crystal; space group; case; method; remark; result
Y2Ti3O9; Pnma; -; HSE06; -; computed band gap 3.93 eV
ordered GeTe0.75Se0.25; R3m, rhombohedral; -; Boltzmann equation in r²SCAN+rVV10; -; "share of the lattice thermal conductivity that is tunnelling between modes at 300 K by the Boltzmann equation in r2SCAN 6.81 %; ratio of the best direction's lattice thermal conductivity to the worst's at 300 K by the Boltzmann equation in r2SCAN 1.28; lattice thermal conductivity in its worst direction at 300 K by the Boltzmann equation in r2SCAN 1.97 W/(m K); mean width of the phonons, as a share of their frequency, at 300 K by the Boltzmann equation in r2SCAN 2.02 %; mean lattice thermal conductivity in r2SCAN with dispersion forces at 300 K 2.34 W/(m K)"
CaSn4Te5; R-3m, rhombohedral; temperature: 300; r²SCAN+rVV10; -; "lattice thermal conductivity in its best direction at 300 K by the Boltzmann equation in r2SCAN 1.14 W/(m K); mean lattice thermal conductivity with one isotope of each element at 300 K by the Boltzmann equation in r2SCAN 1.09 W/(m K); share of the heat-carrying phonons' scattering that is by four-phonon collisions at 300 K by the Boltzmann equation in r2SCAN 23.8 %; free path beyond which half of the heat is carried at 300 K by the Boltzmann equation in r2SCAN 3.7 nm; lattice thermal conductivity along a at 300 K by the Boltzmann equation in r2SCAN 1.14 W/(m K); lattice thermal conductivity along b at 300 K by the Boltzmann equation in r2SCAN 1.14 W/(m K)"
Ag6SnWS8; F-43m, cubic; -; r²SCAN; -; net magnetic moment 0.00 μB/atom
ZnIn2GeN4; I-42m, tetragonal; -; r²SCAN's bands fitted to HSE06's (with spin-orbit coupling); -; band gap of the bands used, in HSE06 with spin-orbit coupling 1.69 eV
CuGa2AsTe2; I-4m2, tetragonal; temperature: 300, mass of: Te, mass: 79.0; Boltzmann equation in r²SCAN, with Te's mass set to 79; -; "mean lattice thermal conductivity at 300 K by the Boltzmann equation in r2SCAN, with one element's mass changed 13.22 W/(m K); lattice thermal conductivity in its best direction at 300 K by the Boltzmann equation in r2SCAN, with one element's mass changed 14.81 W/(m K); lattice thermal conductivity in its worst direction at 300 K by the Boltzmann equation in r2SCAN, with one element's mass changed 10.03 W/(m K); ratio of the best direction's lattice thermal conductivity to the worst's at 300 K by the Boltzmann equation in r2SCAN, with one element's mass changed 1.48; mean lattice thermal conductivity with one isotope of each element at 300 K by the Boltzmann equation in r2SCAN, with one element's mass changed 13.41 W/(m K); mean width of the phonons, as a share of their frequency, at 300 K by the Boltzmann equation in r2SCAN, with one element's mass changed 1.10 %"
BaAgO2; P4/mmm; -; PBEsol; -; net magnetic moment 0.00 μB/atom
LiFeGe2O6; C2/c, monoclinic; -; r²SCAN+U; without LO-TO splitting; highest zone-center phonon frequency 846 cm-1
BaIrIn2; Cmcm, orthorhombic; (041) facet; r²SCAN+rVV10; -; surface energy 0.95 J/m2
Sn3S4; C2/m, monoclinic; -; strained cells' stresses (r²SCAN+rVV10); -; longitudinal modulus, as AMSET was given it 68 GPa
copper metavanadate (CuV2O6); P-1, triclinic; -; HSE06; -; computed band gap 3.50 eV
PrMo2Si2C; P4/mmm, tetragonal; -; PBEsol; -; "phonon-limited resistivity at 300 K along the best direction 39.34 μΩ cm; ratio of the highest to the lowest resistivity by direction 1.21; phonon-limited resistivity at 77 K by Ziman's formula 4.85 μΩ cm; rise of the phonon-limited resistivity with temperature at 300 K 0.406 % per K; Drude lifetime of the electrons at 300 K 7.9 fs; plasma energy in PBEsol 3.85 eV"
Hf3GeC2; P63/mmc, hexagonal; -; r²SCAN; -; formation energy -0.98 eV/atom
ordered Hg0.25Zn0.75Te; I-42m, tetragonal; -; r²SCAN+rVV10; -; volume 29.6 Å³/atom
KInTe2; I4/mcm; -; HSE06; -; lattice thermal conductivity in its best direction at 300 K by the Boltzmann equation in HSE06 2.28 W/(m K)
CuAu-type In0.5Ga0.5As; -; -; r²SCAN; -; lattice thermal conductivity in its best direction at 300 K by the Boltzmann equation in r2SCAN 22.16 W/(m K)
Fe5Al6; I4/mmm, tetragonal; -; r²SCAN, for the best-conducting or the mean polarisation; above a zero of ε1 at 0.91 eV that is too damped to count; energy of the lowest plasmon for the best-conducting or the mean polarisation 19.58 eV
AgZn2AlS4; I-42m, tetragonal; (101) facet; r²SCAN; may be polar; surface energy 0.79 J/m2
CuAlTe2; I-42d; temperature: 600, carriers: electrons, doping: 19; strained cells' stresses (r²SCAN+rVV10); -; longitudinal modulus, as AMSET was given it 95 GPa
Ni2Mo3O8; P63mc; -; r²SCAN+U; -; bulk modulus 193 GPa
K4ZnP2; R-3m; -; HSE06+D3; -; net magnetic moment 0.00 μB/atom
CsCl-type ScCd; -; -; r²SCAN; -; "plasma energy in r2SCAN 4.40 eV; resistivity at 300 K of a square wire 8 nm wide in r2SCAN 27.9 μΩ cm; phonon-limited resistivity at 77 K by Ziman's formula in r2SCAN 3.28 μΩ cm; Drude lifetime of the electrons at 300 K 13.82 fs; rise of the phonon-limited resistivity with temperature at 300 K in r2SCAN 0.355 % per K; ratio of the highest to the lowest resistivity by direction in r2SCAN 1.00"
MnTi3Se6; R-3, rhombohedral; -; HSE06; -; computed band gap 0.56 eV
antiperovskite Sc3InN; Pm-3m, cubic; -; r²SCAN; -; "density 4.96 g/cm³; energy above competing phases -113 meV/atom; cohesive energy 5.12 eV/atom; states at Fermi level 0.47 per eV per atom"
PrRh2P; Cmcm, orthorhombic; -; r²SCAN; -; volume 18.0 Å³/atom
V5Cr; Cmmm, orthorhombic; -; r²SCAN+rVV10; -; computed band gap 0.00 eV
ZrNb2C3; Immm, orthorhombic; -; r²SCAN; -; "resistivity at 300 K of a square wire 8 nm wide in r2SCAN, with any correction for spin-orbit coupling 31.9 μΩ cm; Drude lifetime of the electrons at 300 K in r2SCAN, with any correction for spin-orbit coupling 5.3 fs; phonon-limited resistivity at 77 K by Ziman's formula in r2SCAN, with any correction for spin-orbit coupling 2.79 μΩ cm; plasma energy in r2SCAN, with any correction for spin-orbit coupling 6.11 eV; rise of the phonon-limited resistivity with temperature at 300 K in r2SCAN, with any correction for spin-orbit coupling 0.424 % per K; ratio of the highest to the lowest resistivity by direction in r2SCAN, with any correction for spin-orbit coupling 1.21"
Sr3As4; Fdd2, orthorhombic; -; r²SCAN; -; "electron-phonon coupling λ with 0.1 electrons per atom in r2SCAN 1.19; logarithmic mean energy of the phonons that couple with 0.1 electrons per atom in r2SCAN 7.5 meV; superconducting temperature by anisotropic theory with 0.1 electrons per atom in r2SCAN 8.3 K; superconducting temperature with 0.1 electrons per atom in r2SCAN 7.9 K"
lanthanum beryllate (La2Be2O5); C2/c, monoclinic; (001) facet; r²SCAN; -; surface energy 1.32 J/m2
Fe2Zn; P-3m1, trigonal; -; r²SCAN+rVV10, from the optical spectrum; -; plasma energy of the free electrons 6.55 eV
CaCr4C4; I4/m, tetragonal; (130) facet; r²SCAN; -; work function 3.57 eV
AgAl3As2Te2; P-4m2, tetragonal; -; HSE06; -; computed least direct gap 1.63 eV